We ran HSE06 hybrid DFT on WMo$_2$Te$_2$Se$_4$ in #156 and found that its theoretical band gap is 0.86 eV.